DFT results

We ran r2SCAN on a Ga atom (neighbours O at 1.80, 1.85, 1.91 and 1.92 Å; nearest metal Zn at 2.81 Å; 4.33 Å from the defect) at an O vacancy (charge +1; the missing O was bonded to 3 In; nearest metals In at 2.0 Å, In at 2.3 Å, In at 2.4 Å, Ga at 3.3 Å and Ga at 3.7 Å) in amorphous InGaZnO4 of low density (4.75 g/cm³) (remark: a learned potential made the glass; this form is never the stable one in HSE06) and found that its net s spin on the atom (in its PAW sphere) is 0.005 electrons, its net p spin on the atom (in its PAW sphere) is 0.008 electrons and its net d spin on the atom (in its PAW sphere) is 0.002 electrons.